Simulation summary

Q: What does r²SCAN give for a Zn atom (bonded to 3 O; 3.60 Å from the defect) at an O vacancy (charge 0; the missing O was bonded to 3 In; nearest metals In at 1.8 Å, In at 1.9 Å, In at 2.3 Å, Ga at 3.2 Å and Zn at 3.6 Å) in InGaZnO₄ in a low-density amorphous state at 4.75 g/cm³ (remark: not checked against measurements; a learned potential made the glass; with the core hole its sign may differ)?
A: The initial-state Zn 1s binding-energy shift (relative to its element's mean in the defect-free film) is 0.61 eV and the initial-state Zn 1s binding-energy shift (relative to the same atom without the defect) is 0.02 eV.